First-principles data

r2SCAN meta-GGA predicts that TaNiB (Pnma, orthorhombic) has a magnetic moment of 0.0 μB per atom. r2SCAN meta-GGA predicts that SrZr2VN5 (P21/m, monoclinic) (remark: the magnetic order is undecided) has a magnetic moment of 0.0 μB per atom. r²SCAN+rVV10 gives Mg2Cd3S5 (Imm2, orthorhombic) a magnetic moment of 0.0 μB per atom. r²SCAN+rVV10 predicts that monoclinic arsenic telluride has a magnetic moment of 0.0 μB per atom. r²SCAN+U predicts that CoZrRuO6 (P2/m, monoclinic) has a magnetic moment of 0.0 μB per atom. r2SCAN meta-GGA gives Ca2MnAlSi2 (P-3m1) a magnetic moment of 0.0 μB per atom. r²SCAN+rVV10 gives CoTiW2S6 (P3m1) a magnetic moment of 0.0 μB per atom. r2SCAN meta-GGA gives Sr2MgAlN3 (Cm, monoclinic) a magnetic moment of 0.0 μB per atom. r²SCAN+rVV10 gives CuMoTe2S6 (Pm, monoclinic) a magnetic moment of 0.0 μB per atom. r2SCAN meta-GGA gives SrNiN (Pnma) (remark: the magnetic order is undecided) a magnetic moment of 0.1 μB per atom. r²SCAN+rVV10 predicts that YGa(BO3)2 (C2, monoclinic) has a magnetic moment of 0.0 μB per atom. r2SCAN meta-GGA predicts that WGe (P4/nmm, tetragonal) has a magnetic moment of 0.0 μB per atom.